DFT results

[DFT-PBEsol] CsRbTl2Bi4O8 [No. 5] (remark: doubtful: it includes the strain energy of another functional's geometry): excess enthalpy over a mechanical mixture of C2 RbTlBi2O4 and C2 CsTlBi2O4 = 1.667 meV/atom